DFT results

Task: estimate the HSE06 hybrid DFT result for Hf4Te5S [C2/m].
Answer: computed SOC-corrected band gap 0.00 eV

Task: estimate the r2SCAN+rVV10 result for Y6AuTe3S2 [C2/m].
Answer: computed SOC-corrected band gap 0.00 eV

Q: What does HSE06 hybrid DFT give for trigonal SrCaAu2As2 [P-3m1]?
A: The computed SOC-corrected band gap is 0.00 eV.

Task: estimate the r2SCAN meta-GGA result for monoclinic Ta2Ni3Pt2 [C2/m].
Answer: computed SOC-corrected band gap 0.00 eV

Task: estimate the r2SCAN+rVV10 result for cubic K3Pb4Cl12 [Im-3].
Answer: computed SOC-corrected band gap 0.00 eV

Q: What does r2SCAN meta-GGA give for hexagonal Sr3RhIn3Sn2 [P-62m]?
A: The computed SOC-corrected band gap is 0.00 eV.

Task: estimate the HSE06 hybrid DFT result for ilmenite AgBiO3.
Answer: computed SOC-corrected band gap 0.00 eV
In experiments on AgBiO3 (R-3), the optical gap is 0.87 eV (diffuse reflectance).

Task: estimate the r2SCAN meta-GGA result for CaLaPt2In4 [Amm2].
Answer: computed SOC-corrected band gap 0.00 eV